[HSE] Si3≡C• center with its central C replaced by As near the polar-face 4H-SiC/SiO₂ interface, 0.9 Å into the 4H-SiC from its (0001̄) carbon-face interface with SiO₂ (interface 2) (remark: one site in one model; shallow levels aren't counted): most stable defect charge state at the valence-band edge of 4H-SiC = 1 e, thermodynamically stable charge state with the Fermi level at the 4H-SiC CBM = 0.00 e